{"compound": "interstitial O at the asymmetric 52.2° grain boundary (3 -4 0)/(2 -11 10) (Σ75) in bcc W", "system": "site ranked 2 of 117 from the most stable by a learned potential, 0.66 solute atoms per nm²", "method": "RPBE", "remark": "not checked against measurements", "segregation energy from its most stable site in bulk W (negative if bound) [eV]": -3.07}